Simulation summary

At the HSE06 on r²SCAN+rVV10 geometries level, hexagonal 2H-MoS$_{2}$ (P63/mmc) with S sites 2.08% occupied by Br (7.7×10²⁰ dopants/cm³) (3D bulk layered phase, charge-neutral ordered dopants, undoped r2SCAN+rVV10 cell, 3m dopant site, no spin-orbit) (remark: not checked against measurements; another form is close in energy, and other methods may prefer it; unreliable, as the coarse k-mesh may polarize the carriers falsely; its carriers are neither clearly free nor bound) shows a VB edge exchange splitting (minority spin minus majority spin) of 0.047 eV and an E$_{c}$(minority spin) − E$_{c}$(majority spin) of -0.011 eV.
According to DFT-r2SCAN, an added Ta atom in a-Ta$_{50}$Si$_{20}$N$_{30}$ (inserted into the largest voids, then relaxed, average over sites) (remark: this method missed its lab check; a learned potential made the glass; other atoms move most in some hops; some hops don't start from their lowest state; an estimate, as the glass settled further at some sites; single hops understate the barrier to diffusion) has a solution energy at the transition state of the lowest-barrier hop (bulk Ta reference) of 2.00 eV.
At the r²SCAN ΔSCF on r²SCAN+rVV10 geometries level, a Cl atom (in CH3ClSi; bonded to Si, and to Ru of the surface) of reacted SiMeCl3 (split into CH3ClSi (on O and Ru) and 2 × Cl (on Ru)) on Ru(0001), with a quarter layer of O in hcp hollows (2×2) (coverage 0.99 per nm²) (remark: its lab check passed, but had no case like this; other products may be lower) shows a BE(Cl 2p3/2) relative to the Fermi edge with single-line experimental calibration of 198.74 eV.
At the RPBE level, a S adatom on Mo(211) (remark: the same calculation in r2SCAN+rVV10 missed its lab check on barriers) shows a hopping barrier along the easiest diffusion direction of 0.232 eV and a hopping diffusion barrier along the second easiest direction of 0.359 eV.
At the DD-PBE0 on HSE06 geometries level, the Ga$_{Al}$-Cu$_{i}$ complex in sapphire (alumina) (charge +2, spin 1/2, about C1 symmetry, nucleus: O with 4 Al at 1.89 to 2.10 Å and 1 Cu at 2.00 Å, 2.0 Å from the atom with the most spin) shows a ¹⁷O isotropic hyperfine coupling constant of -17.7 MHz, an anisotropic part b of the ¹⁷O hyperfine interaction (A∥ = a$_{iso}$ + 2b) of -7.92 MHz, a ¹⁷O quadrupole coupling constant of 1.91 MHz and a Voronoi atomic spin population ρ of 0.036 electrons.
According to rev-vdW-DF2, the band of the O-H stretch of weakly hydrogen-bonded OH bonded to Si (the 2nd highest in wavenumber of 3 such; one mode per cell) at the reacting site after the step Hf-O-H* + ZrCl4 → Hf-O-ZrCl3* + HCl (earlier: HfCl4 binds at O-H and loses Cl as HCl, then H2O replaces the grafted group's Cl with OH, releasing HCl (three times)) on α-cristobalite SiO$_{2}$(101) surface with 4.9 single silanol groups per nm² (cell area 1.6 nm²) (remark: such values missed their lab check in r2SCAN+rVV10; the product may have lower forms) has an ω$_{harm}$ of 3549 cm-1.
At the DFT (LDA) level, Sc-doped polar orthorhombic Hf$_{0.5}$Zr$_{0.5}$O$_{2}$ (Pca2₁) with Sc on 12.5% of cation sites and charge-compensating vacancies on 3.12% of O sites (in-plane lattice fixed to the polar phase's (111) plane at +2% biaxial strain, most stable orientation of this phase, one Hf$_{14}$Zr$_{14}$Sc$_{4}$O$_{62}$ special quasirandom structure) (remark: not checked against measurements; the best-oriented polar phase is strongly distorted) shows a calculated band gap E$_{g}$ (counting any defect levels) of 3.7 eV.
According to r²SCAN ΔSCF on r²SCAN+rVV10 geometries, an F atom (in ClF, which has no bond to the surface; bonded to Cl; accepting an H bond from O) of reacted ClF3 (split into ClF (with no bond to the surface) and 2 × F (on Ge)) on (OH + H)/Ge(100)-(2×1) (one pair per dimer, all OH on one side of the row) (surface coverage 0.78 nm⁻²) (remark: not checked against measurements; other products may be lower) has a F 1s initial-state CLS relative to the F bonded to Cl in the free ClF$_{3}$ molecule, mean of 3 such atoms of -0.39 eV.
According to LAK ΔSCF on r²SCAN geometries, an O atom (neighbours Ga at 1.84 Å (which has 4 O), Ga at 1.85 Å (4 O), Zn at 1.98 Å (4 O)) in amorphous InGaZnO_x (In/Ga/Zn molar ratio 2/1/2) (sample 7, generated by quenching, no defect introduced) (remark: not checked against measurements; a learned potential made the glass) has an O 1s core-level binding energy shift relative to the O average in the defect-free film of 0.72 eV.
According to DFT (LDA), La-doped polar orthorhombic HfO$_{2}$ (Pca2₁) with La on 6.25% of cation sites and charge-compensating vacancies on 1.56% of O sites ((001) thin film, in-plane biaxial strain -3%, one Hf$_{30}$La$_{2}$O$_{63}$ quasirandom supercell, homogeneous ferroelectric switching along the polar/spacer layer-exchange path) (remark: not checked against measurements) has a ΔE$_{sw}$ (switching barrier) of 74.2 meV per formula unit, a relative energy of the reversed state (initial state = 0, dopants not redistributed) of 47.1 meV per formula unit and a switched charge density along c divided by two (P$_{s}$) of 60.2 μC/cm2.
At the r²SCAN+rVV10 on rescaled r²SCAN geometries level, N bound to the O vacancy in iridium oxide [P4$_{2}$/mnm] (N coordinated by 3 Ir and 1 O) (remark: not checked against measurements) shows a vacancy trapping energy of interstitial nitrogen neglecting zero-point energy (positive when trapping is favorable) of 5.68 eV and a N–vacancy binding energy (relative to interstitial N, positive for attraction, with r2SCAN ZPE correction) of 5.69 eV.
According to HSE06-D3(BJ) on r²SCAN+rVV10 geometries, one molecule of NO on a freestanding graphene monolayer missing one six-membered ring, with one hydrogen atom on each of the 6 pore-edge atoms (at the maximum of the minimum-energy path through the sheet) has a magnetic moment from the integrated net spin density of 1 μB.